amorphous La58Nb42 oxide
functional: r²SCAN+rVV10
remark: a learned potential made the glass
density: 5.676 g/cm^3
Young's modulus E: 72.6 GPa
⟨CN_cation⟩: 6.65
average bond length: 2.317 Å
ΔE_form: -3.42 eV atom⁻¹

a-Ge₀.₃₆As₀.₂₉Te₀.₃₅
functional: r²SCAN+rVV10
remark: a learned potential made the glass
density: 5.325 g/cm^3
Young's modulus E: 31.1 GPa
average number of nearest neighbors per atom: 3.01
average bond length: 2.589 Å
ΔE_form: 0.0771 eV atom⁻¹

Cu₀.₇₅W₀.₁₄Ni₀.₀₆Si₀.₀₅ amorphous alloy
functional: r²SCAN
remark: a learned potential made the glass
density: 10.50 g/cm^3
average number of nearest neighbors per atom: 12.2
average bond length: 2.583 Å
ΔE_form: 0.160 eV atom⁻¹

a-Si₀.₄₈Al₀.₃₄Ca₀.₁₈O₁.₆₅
functional: r²SCAN+rVV10
remark: a learned potential made the glass
density: 2.660 g/cm^3
Young's modulus E: 77.4 GPa
⟨CN_cation⟩: 4.45
average bond length: 1.879 Å
ΔE_form: -3.13 eV atom⁻¹

W₀.₃₉Ta₀.₃₅Si₀.₂₆ amorphous alloy
functional: r²SCAN
remark: a learned potential made the glass
density: 14.64 g/cm^3
average number of nearest neighbors per atom: 12.3
average bond length: 2.855 Å
ΔE_form: -0.0343 eV atom⁻¹

amorphous As27Si13Ge5Te28.6Se26.4
functional: a learned potential
density: 4.328 g/cm^3
number density (ρN): 30.71 atoms/nm³
average number of nearest neighbors per atom: 2.658

a-Zn₀.₅₈Sn₀.₃Ga₀.₁₂O₁.₃₆
functional: r²SCAN+rVV10
remark: a learned potential made the glass
density: 5.916 g/cm^3
Young's modulus E: 100 GPa
⟨CN_cation⟩: 4.76
average bond length: 2.008 Å
ΔE_form: -1.68 eV atom⁻¹

amorphous Sn65Si30In5 oxide
functional: r²SCAN+rVV10
remark: a learned potential made the glass
density: 5.183 g/cm^3
Young's modulus E: 96.0 GPa
⟨CN_cation⟩: 5.23
average bond length: 1.965 Å
ΔE_form: -2.05 eV atom⁻¹

a-Hf₀.₇₉Si₀.₂₁O₂
functional: r²SCAN+rVV10
remark: a learned potential made the glass
density: 7.963 g/cm^3
Young's modulus E: 132 GPa
⟨CN_cation⟩: 5.85
average bond length: 2.033 Å
ΔE_form: -3.56 eV atom⁻¹

a-In₀.₄₄Hf₀.₃Zn₀.₂₆O₁.₅₂
functional: r²SCAN+rVV10
remark: a learned potential made the glass
density: 7.545 g/cm^3
Young's modulus E: 114 GPa
⟨CN_cation⟩: 5.48
average bond length: 2.109 Å
ΔE_form: -2.40 eV atom⁻¹

a-As₀.₁₈Te₀.₈₂
functional: a learned potential
density: 5.709 g/cm^3
number density (ρN): 29.11 atoms/nm³
average number of nearest neighbors per atom: 2.58

amorphous W51Y20Al17Ta12
functional: r²SCAN
remark: a learned potential made the glass
density: 11.81 g/cm^3
average number of nearest neighbors per atom: 12.3
average bond length: 3.005 Å
ΔE_form: 0.243 eV atom⁻¹

a-HfScOxNy (Hf:Sc = 69:31, O:N = 77:23)
functional: r²SCAN+rVV10
remark: a learned potential made the glass
density: 8.145 g/cm^3
Young's modulus E: 152 GPa
⟨CN_cation⟩: 5.98
average bond length: 2.121 Å
ΔE_form: -3.25 eV atom⁻¹

a-Ta₀.₇₅Ga₀.₁₉Al₀.₀₆O₂.₂₅
functional: r²SCAN+rVV10
remark: a learned potential made the glass
density: 6.849 g/cm^3
Young's modulus E: 84.4 GPa
⟨CN_cation⟩: 5.30
average bond length: 1.938 Å
ΔE_form: -2.86 eV atom⁻¹

a-Si₀.₆₅Y₀.₃₅O₁.₈₂₅
functional: a learned potential
density: 3.287 g/cm^3
number density (ρN): 71.15 atoms/nm³
⟨CN_cation⟩: 4.872

a-AlSiBOxNy (Al:Si:B = 54:28:18, O:N = 81:19)
functional: r²SCAN+rVV10
remark: a learned potential made the glass
density: 2.742 g/cm^3
Young's modulus E: 124 GPa
⟨CN_cation⟩: 4.01
average bond length: 1.717 Å
ΔE_form: -2.61 eV atom⁻¹

a-Si₀.₇Al₀.₁₅Sr₀.₁₅O₁.₇₇₅
functional: r²SCAN+rVV10
remark: a learned potential made the glass
density: 2.683 g/cm^3
Young's modulus E: 70.0 GPa
⟨CN_cation⟩: 4.35
average bond length: 1.853 Å
ΔE_form: -3.07 eV atom⁻¹

amorphous Al73B22Si5 oxide
functional: r²SCAN+rVV10
remark: a learned potential made the glass
density: 2.940 g/cm^3
Young's modulus E: 136 GPa
⟨CN_cation⟩: 4.30
average bond length: 1.737 Å
ΔE_form: -3.04 eV atom⁻¹

amorphous Hf68Zr17Al10Si5 oxynitride with 20% N
functional: r²SCAN+rVV10
remark: a learned potential made the glass
density: 8.124 g/cm^3
Young's modulus E: 152 GPa
⟨CN_cation⟩: 5.96
average bond length: 2.090 Å
ΔE_form: -3.19 eV atom⁻¹

a-SiLaAlOxNy (Si:La:Al = 81:14:5, O:N = 44:56)
functional: r²SCAN+rVV10
remark: a learned potential made the glass
density: 3.502 g/cm^3
Young's modulus E: 148 GPa
⟨CN_cation⟩: 4.43
average bond length: 1.905 Å
ΔE_form: -1.97 eV atom⁻¹

amorphous Al65La21B14 oxynitride with 42% N
functional: r²SCAN+rVV10
remark: a learned potential made the glass
density: 3.918 g/cm^3
Young's modulus E: 123 GPa
⟨CN_cation⟩: 4.52
average bond length: 2.026 Å
ΔE_form: -2.42 eV atom⁻¹

a-As₀.₂₇Se₀.₆₈S₀.₀₅
functional: r²SCAN+rVV10
remark: a learned potential made the glass
density: 4.247 g/cm^3
Young's modulus E: 13.0 GPa
average number of nearest neighbors per atom: 2.27
average bond length: 2.395 Å
ΔE_form: 0.00364 eV atom⁻¹

a-SiAlOxNy (Si:Al = 65:35, O:N = 35:65)
functional: r²SCAN+rVV10
remark: a learned potential made the glass
density: 3.026 g/cm^3
Young's modulus E: 206 GPa
⟨CN_cation⟩: 4.10
average bond length: 1.770 Å
ΔE_form: -1.76 eV atom⁻¹

amorphous La62Hf19Mg13Al6 oxide
functional: r²SCAN+rVV10
remark: a learned potential made the glass
density: 6.439 g/cm^3
Young's modulus E: 89.4 GPa
⟨CN_cation⟩: 6.11
average bond length: 2.329 Å
ΔE_form: -3.60 eV atom⁻¹